[r2SCAN+rVV10] α-cristobalite SiO2(101) slab bearing 4.9 single silanols (≡Si-OH) per square nanometer of surface, band of the Si-O stretch of OH bonded to Si (mixed with the motion of the slab's own bonds; the higher in wavenumber of 2 such; 2 modes per cell) at the reacting site after the step O-H* + HfCl4 → O-HfCl3* + HCl, 1.6 nm² supercell (remark: not checked against measurements; the product may have lower forms): per-cell infrared absorption intensity for light polarized normal to the surface = 18 km/mol
[ωB97M-V/SMD//B3LYP-D4] TS2 (Sc–N bond cleavage, ScN model cluster ScCl2(H2O)-NHSc(OH)2(H2O), aqueous F⁻ etchant), 3 further explicit waters, etchant at 1 mol/L, a path on which the metal first binds the new group; at this point: Sc-N breaks and H transfer: Sc–N(leaving group) Wiberg bond index = 0.18, q_IAO(central Sc) = 1.20 e, IAO partial charge of the leaving nitrogen atom = -0.95 e
[r2SCAN+rVV10] OSG network (SiCOH) of composition Si22C22O33H66 with as many CH3 groups as silicon atoms, reaction Si-O + H2S → Si-SH + H-O of one molecule with one Si-O bond, for one 1.64 Å Si–O bond selected for low transition-state energy, attacked Si coordinated by 3 O and 1 C, leaving O by 2 Si, Si–O–Si angle 127° (remark: not checked against measurements; the glass is a bond-switching model): reactant complex energy with respect to the isolated molecule and the empty glass = -0.43 eV
[PBEsol with a finer k-mesh on r2SCAN+rVV10 geometries] zero-bias MIM junction of FE HfO2(001) (Pca2_1) with W(110) on both sides, 8 cation planes thick, bcc W strained to fit the film, abrupt single-domain model, polarization counted from cubic fluorite, with 1 O removed for each outermost cation at its top interface, polarized away from the top interface (remark: the same calculation in HSE06 missed its lab check): n-type SBH (polarization away from the interface) = 1.47 eV, electron barrier height for polarization directed toward the interface = 2.07 eV, depth of the valence-band maximum below the electrode Fermi level (P away from the interface) = 2.95 eV, φ_Bp at the interface where P points from the film into the electrode = 2.35 eV
[r2SCAN on HSE06 geometries] anatase TiO2, F-N pair (F_O–N_O), charge +1, spin 1/2, about Cs symmetry, nucleus: F with 3 Ti at 2.05 to 2.26 Å, part of the defect, 2.54 Å from the atom with the most spin (remark: this charge is never the stable one; in a test radical the isotropic part was over 25% off the all-electron value): isotropic ¹⁹F hyperfine coupling constant = -10.1 MHz, ¹⁹F axial hyperfine parameter (A∥ − a_iso)/2 = -4.55 MHz
[r2SCAN+rVV10//rev-vdW-DF2] decomposition step of surface-bound cyclic C(CH2CH3)(O)CHCCHCH to cyclic C(CH2CH3)(O)CHCCCH plus adsorbed H on Ir(100) (remark: not checked against measurements): energy change of the surface reaction, each species adsorbed on its own = -0.14 eV
[harmonic transition-state theory on optB88-vdW//rev-vdW-DF2] Al(acac)(CH3)2(ads) → Al(acac)(CH3)(ads) + CH3(ads) on Mo(321), acac: acetylacetonate (remark: the same calculation in rev-vdW-DF2 missed its lab check on barriers): lg(k_fwd/s⁻¹) at 200 °C = 12.2, lg(k_fwd/s⁻¹) at 300 °C = 12.4, lg(k_fwd/s⁻¹) at 400 °C = 12.6, log₁₀(k_−1/s⁻¹), reverse step, per site with θ = 1 for each reacting adsorbate, T = 300 °C = 8.0
[HISS] monoclinic HfO2 (space group P21/c), vacancy of O next to a vacancy of O, on the O site with 4 Hf neighbours at a mean 2.20 Å and the O site with 3 Hf neighbours at a mean 2.08 Å, net spin 0 μB at charge +2 and 1 μB at charge +1, in a metastable form at charge +2 (remark: the pair isn't bound at some charges; such values missed their lab check): Franck–Condon energy E_FC in final charge state +2, from the ground-state geometry of initial charge state +1 = 0.88 eV, Huang–Rhys factor on the q = +2 potential energy surface, starting from the q = +1 structure = 29, accepting-mode phonon energy ħΩ for charge state +2, along the +2/+1 configuration coordinate = 23 meV, Franck–Condon energy E_FC in final charge state +1, from the ground-state geometry of initial charge state +2 = 0.87 eV, Huang–Rhys factor on the q = +1 potential energy surface, starting from the q = +2 structure = 28, accepting-mode phonon energy ħΩ for charge state +1, along the +2/+1 configuration coordinate = 24 meV
[r2SCAN+rVV10] clean Si(111) 2×2 surface with Si adatoms, reaction Si2Cl6(g) → Si2Cl5* + Cl* (dissociative adsorption; Si2Cl5 goes to the Si rest atom and Cl to the Si adatom) at an adatom and the nearest rest atom (bare Si and bare Si), surface cell area 1.54 nm²: zero-point energy correction to the activation energy from the adsorbed state = 0.00 eV, zero-point vibrational contribution to the energy of the activated complex, relative to the separated reactants = 0.00 eV, zero-point vibrational energy (ZPVE) correction to the adsorption energy of the reactant before it reacts = 0.01 eV, zero-point vibrational energy (ZPVE) correction to the reaction energy of the product relative to the separated reactants = 0.05 eV
[r2SCAN+rVV10] initially bare Al(100), after adsorbing 3.1 Br per nm², reaction HBr(g) → Br(surface) + 1/2 H2(g), 1.27 nm² cell (remark: this method missed its lab check; a rebuilt layer, which a real surface needn't reach): mean energy change of the reaction on going from zero to this coverage = -1.52 eV
[ωB97X-D3(BJ)] gas-phase addition Mo((CH3)3CN)2Cl2 + H2 → MoH((CH3)3CNH)((CH3)3CN)Cl2: entropy of reaction at 298 K and 1 bar = -115.2 J/(mol K), ΔZPE of reaction = 25.7 kJ mol⁻¹
[r2SCAN] hexagonal La2O3, Ge-Y pair (Ge_La–Y_La), charge +1, atom: Y with 6 O at 2.23 to 2.48 Å, part of the defect: ground-state q_Bader(Y) = 2.21 e
[PBE0-D3(BJ) on r2SCAN+rVV10 geometries] non-crystalline MgAl2O4, one triplet O2 molecule, at one cell's bottleneck, in a ring of 3 Al, 2 Mg and 5 O atoms, centred 1.61 Å from the nearest atom of the undisturbed glass, closest contact O to O 2.21 Å (remark: not checked against measurements; a learned potential made the glass; bonds of the glass change; the search can miss sites where the gas takes an electron or reacts; for the intact gas, which may also react with the glass; the gas is partly an ion, which semilocal DFT favours; a lower path may be missing): permeation barrier (highest point on the lowest-barrier path through the glass, relative to the free gas) = 3.63 eV, diffusion energy barrier ΔE_diff (top of the easiest pathway through the glass, with the lowest-energy site as zero) = 3.05 eV
[r2SCAN+rVV10 on rescaled r2SCAN geometries] TaSi2 (space group P6222, hexagonal), chlorine trapped by the tantalum vacancy, Cl coordinated by 5 Si and 1 Ta, vacancy formation energy included, Cl from HCl releasing H2, removed Ta referenced to elemental Ta (remark: not checked against measurements): solution energy E_sol excluding zero-point energy = 6.72 eV, impurity solution energy after r2SCAN zero-point correction = 6.72 eV
[r2SCAN with half a core hole] a-InGaZnO (In:Ga:Zn = 2:1:3), O atom (neighbours Ga at 1.91 Å (which has 4 O), In at 2.16 Å (6 O), In at 2.19 Å (6 O), In at 2.30 Å (6 O)), undefected host, quenched structure no. 6, broadening width 1 eV, energies corrected to reproduce the experimental peak in ZnO (remark: not checked against measurements; a learned potential made the glass): σ_peak (O K-edge absorption, 1st of 2 peaks) = 0.81 Mb, maximum cross-section σ_max of O K-edge absorption peak 2 of 2 = 1.13 Mb
[PBEsol ΔSCF on r2SCAN+rVV10 geometries] bare (111)-oriented copper surface, O atom (bonded to C; one of 3 alike) of intact adsorbed Co(CO)3(NO), adsorbate coverage of 1.14 per nm² (remark: not checked against measurements): ΔBE(O 1s) vs. O bonded to C in Co(CO)3(NO)(g) (adsorbate-free surface work function Φ added) = -2.78 eV